DFT results

Calculations on the gas-phase reaction WF6 + Si(NH2)(OSiH3)3 → W(NHSi(OSiH3)3)F5 + HF (second reactant: a molecular model of an amino group on oxide; surface modeled: silicon oxynitride) with r2SCAN-D4//ωB97X-D3(BJ) (remark: not checked against measurements) yield a molar reaction enthalpy ΔrH at T = 298 K of 48.7 kJ mol⁻¹. With CCSD(T)//ωB97X-D3(BJ), we obtain for the gas-phase abstraction ZrCl4 + SiH3 → ZrCl3 + SiH3Cl (remark: the same calculation in ωB97M-V missed its lab check on transition metals' reaction enthalpies) a molar reaction enthalpy ΔrH at T = 298 K of 24.0 kJ mol⁻¹. With PBE0-D3(BJ), we obtain for the gas-phase reaction In(NiPr2)3 → In(NHiPr)(NiPr2)2 + propene (remark: not checked against measurements) a ΔH(298 K) of reaction of 65.2 kJ mol⁻¹ and a ΔS(298 K, 1 bar) for the reaction of 199 J/(mol K). With RPBE//PBE0-D3(BJ), we obtain for the gas-phase reaction AlBrI2 → AlI2 + Br (remark: not checked against measurements) an enthalpy change for the reaction at 298 K of 355.2 kJ mol⁻¹. Calculations on the gas-phase reaction Ir(C5Me5)(CO)2 + NH3 → Ir(NH2)(CO)2 + C5Me5H with ωB97M(2)//PBE0-D3(BJ) (remark: not checked against measurements) yield a ΔH(298 K) of reaction of 193.0 kJ mol⁻¹. With r2SCAN+rVV10//PBE0-D3(BJ), we obtain for the gas-phase reaction Al(N(CH3)2)(CH3)2 → Al(CH3N)(CH3)2 + CH3 (remark: not checked against measurements) an enthalpy change for the reaction at 298 K of 329.1 kJ mol⁻¹. Calculations on the gas-phase reaction CH3C(CH3)NC(CH3)O → CH3C(CH3)NCO + CH3 with ωB97M(2)//PBE0-D3(BJ) yield an enthalpy change for the reaction at 298 K of 316.3 kJ mol⁻¹. Calculations on the gas-phase reaction Ag(NEtMe) → Ag(NHMe) + C2H4 with ωB97M(2)//PBE0-D3(BJ) (remark: not checked against measurements) yield a ΔH(298 K) of reaction of 86.9 kJ mol⁻¹. Calculations on the gas-phase reaction Al(CH3CH(CH2)CH3)2(N(CH3)2) → AlH(CH3CH(CH2)CH3)(N(CH3)2) + CH3C(CH2)CH3 with ωB97M-V//PBE0-D3(BJ) (remark: this method missed its lab check) yield an enthalpy change for the reaction at 298 K of 105.2 kJ mol⁻¹. With PBE0-D3(BJ)//ωB97X-D3(BJ), we obtain for MoCl4 + H2O → MoH(OH)Cl4 (gas phase, oxidative addition) (remark: the same calculation in ωB97M-V missed its lab check on transition metals' reaction enthalpies) a molar reaction enthalpy ΔrH at T = 298 K of 112.3 kJ mol⁻¹. With ωB97M(2)//PBE0-D3(BJ), we obtain for the gas-phase reaction GaH2(SiMe3) → GaH + SiHMe3 (remark: not checked against measurements) a ΔH(298 K) of reaction of 59.7 kJ mol⁻¹. Calculations on the gas-phase reaction ZnI2 + H2O → ZnI(OH) + HI with PBE0-D3(BJ) (remark: not checked against measurements) yield a ΔH(298 K) of reaction of 116.9 kJ mol⁻¹ and a ΔS(298 K, 1 bar) for the reaction of 16 J/(mol K). With CCSD(T)//PBE0-D3(BJ), we obtain for the gas-phase reaction Ru(CH3)Cp(CO)2 → Ru(CH3)(CO)2 + Cp (remark: not checked against measurements) an enthalpy change for the reaction at 298 K of 445.4 kJ mol⁻¹. Calculations on the gas-phase reaction SiH3(NiPr2) + NH3 → SiH2(NH2)(NiPr2) + H2 with r2SCAN-D4//PBE0-D3(BJ) yield a ΔH(298 K) of reaction of -54.8 kJ mol⁻¹. With PBE0-D3(BJ)//ωB97X-D3(BJ), we obtain for the gas-phase abstraction Ir(EtCp)(chd) + OH → Ir(cyclo[C(CH2CH2)CHCHCHCH])(chd) + H2O (chd: 1,3-cyclohexadiene) (remark: the same calculation in ωB97M-V missed its lab check on transition metals' reaction enthalpies) a molar reaction enthalpy ΔrH at T = 298 K of -69.7 kJ mol⁻¹. With CCSD(T)//PBE0-D3(BJ), we obtain for the gas-phase reaction SiMe2(NMe2)2 + NH3 → SiMe2(NH2)(NMe2) + HNMe2 (remark: not checked against measurements) a ΔH(298 K) of reaction of 4.6 kJ mol⁻¹.